First-principles data

| Crystal | Symmetry | Case | Theory | Remark | Emission linewidth at 0 K for electron capture by the +3 charge state [eV] |
|---|---|---|---|---|---|
| alpha-Al2O3 | R-3c | interstitial Ni, net spin 1 μB at charge +3 and 2 μB at charge +2 | DD-r2SCAN | such values missed their lab check | 0.87 |